K2CrCl4F2 (C2/m) / r²SCAN+U (remark: the magnetic order is undecided) / net magnetic moment 0.00 μB/atom
Li2Si (R-3m) / r²SCAN / net magnetic moment 0.00 μB/atom
kagome FeSn / r²SCAN / net magnetic moment 1.20 μB/atom
BHO2 (P4_1) / r²SCAN+rVV10 / net magnetic moment 0.00 μB/atom
CoK2O3 (C2/m) / r²SCAN / net magnetic moment 0.00 μB/atom
Ac2O4Sr (I-42d) / r²SCAN / net magnetic moment 0.00 μB/atom
Sc3PbB (Pm-3m) / PBE / net magnetic moment 0.00 μB/atom
Co3NbRh4 (P4/mmm) / r²SCAN / net magnetic moment 1.00 μB/atom
NiIn2 (Fm-3m) / r²SCAN / net magnetic moment 0.00 μB/atom
Br2ClHf (Amm2) / HSEsol / net magnetic moment 0.00 μB/atom
GdHfOs4 (F-43m) / r²SCAN / net magnetic moment 1.12 μB/atom
CuTcTi2 (Fm-3m) / r²SCAN / net magnetic moment 0.00 μB/atom
COsTc2 (P-3m1) / r²SCAN / net magnetic moment 0.00 μB/atom
FeO3V (R3c) / PBE+U / net magnetic moment 0.00 μB/atom; vs expt.: FeO3V (phase not stated): saturation moment per atom 0.03 μB (4.2 K, at 11 kG, weak net moment, vibrating coil magnetometer)
Ag2GeKTe4 (I-42m) / r²SCAN / net magnetic moment 0.00 μB/atom
Au4Cs2Sr (Pbam) / PBE / net magnetic moment 0.00 μB/atom
S2Ti (C2/m) / PBE / net magnetic moment 0.00 μB/atom
CuNiS6 (P2/m) / r²SCAN+rVV10 / net magnetic moment 0.08 μB/atom
CNbReW (P4/nmm) / r²SCAN / net magnetic moment 0.00 μB/atom
Cs2I6Tc (P-3m1) / r²SCAN+rVV10 / net magnetic moment 0.00 μB/atom
AuNa2O (Pnnm) / r²SCAN / net magnetic moment 0.00 μB/atom
CuGdI5Li (I-4) / r²SCAN / net magnetic moment 0.00 μB/atom
Ba2LiNa (Pm-3m) / r²SCAN / net magnetic moment 0.00 μB/atom
Eu2ScTaO6 (P21/c) / PBE / net magnetic moment 0.00 μB/atom